{"formula": "Mn substituting for Cu at the Σ5 (310)[001] symmetric tilt grain boundary in θ-CuAl2", "case": "1.1 solute atoms per nm²", "xc": "LDA + Landauer transport", "remark": "the same calculation in r2SCAN missed its lab check on pure metals' clean boundaries; may include another fault beside the boundary; the solute hardly binds there; the solute's site lies off the boundary plane; the functionals differ widely on the added resistance; what a magnetic solute adds depends strongly on the functional; the functionals differ on the solute's moment; may not be converged", "spin-up specific resistance [fΩ m²]": 1.05, "spin-down RA product [fΩ m²]": 1.46}
{"formula": "Mn at the Σ9 (114)[1-10] symmetric tilt grain boundary in fcc Ir", "case": "substituting for Ir, 0.8 solute atoms per nm²", "xc": "r2SCAN + Landauer transport", "remark": "this method missed its lab check on pure metals' clean boundaries; a lower structure may exist; what a magnetic solute adds depends strongly on the functional; may not be converged", "spin-up specific resistance [fΩ m²]": 1.15, "spin-down RA product [fΩ m²]": 1.16}
{"formula": "manganese at the Σ19 (331)[1-10] symmetric tilt grain boundary in fcc copper", "case": "substituted for Cu, areal solute concentration 3.59 atoms/nm²", "xc": "PBEsol + Landauer transport", "remark": "the same calculation in r2SCAN missed its lab check on pure metals' clean boundaries; what a magnetic solute adds depends strongly on the functional; may not be converged", "spin-up specific resistance [fΩ m²]": 0.555, "spin-down RA product [fΩ m²]": 1.02}